First-principles data

DFT (LDA) gives neutral H in an interstitial position in Sc3Si5 (P1, no. 1) (Si-rich limit, 32-atom supercell) (remark: doubtful: it includes the strain energy of another functional's geometry) a defect formation enthalpy ΔHf of -0.09 eV.

DFT-r2SCAN gives YCo2Ga2 (P4/nmm) (remark: doubtful: it includes the strain energy of another functional's geometry) a formation energy from the elements of -0.32 eV atom⁻¹.

DFT-r2SCAN gives a Co2PtNi2(110) slab (I4/mmm, no. 139) (3.6 Å thick film) a total magnetic moment per atom of 1.24 μ_B/atom.

HSE06+D3 gives a 2D form of PtS2Cl2 (C2/m, no. 12) (2-layer-thick film) a calculated electronic band gap of 1.39 eV.

DFT (LDA) gives a neutral B interstitial in Mg3RhAl3Si2 (P31m) (54-atom cell, from the pure elements) (remark: doubtful: it includes the strain energy of another functional's geometry) a defect formation enthalpy ΔHf of 0.83 eV.

SevenNet-l3i5 (machine-learned potential) gives V8Ga4B3C (R3m) an atomic volume of 12.3 Å3/atom.

r2SCAN+D3(BJ)-ATM predicts that a 2D form of Re2STe3 (P-1, no. 2) (1-layer) has a cleavage energy of 0.30 J/m^2.

PET-MAD-S 1.6+D3(BJ) (machine-learned potential) gives Mg4NbSbAs6 (Cm, no. 8) (remark: doubtful: the cell and its end members may not have kept one structure) an excess enthalpy over a mechanical mixture of Cmc21 Mg2SbAs3 and Cmc21 Mg2NbAs3 of 29.97 meV atom⁻¹.

DFT-HSE06 predicts that LaGa2Si2 (P-3m1, no. 164) has an atomic volume of 21.8 Å3/atom.

DFT-PBEsol predicts that a HfZr2S6(11-20) slab (P-3m1, no. 164) (9.4 Å thick film) has a surface energy per unit area of 0.15 J/m^2.

TM predicts that Mg5Zn2In (Fmmm, no. 69) has a density of electronic states g(E) within roughly 0.4 eV on either side of the Fermi level of 0.393 states/eV per atom.

DFT-r2SCAN gives Cd substituting for Zn in LiZn2GaS4 (I-42m) (1 in 8) a lattice parameter a of 5.496 Å, a c-axis length of 10.61 Å, an average distance from the impurity site to the 4 nearest atoms of 2.507 Å and a change in average atomic volume of 1.820 %.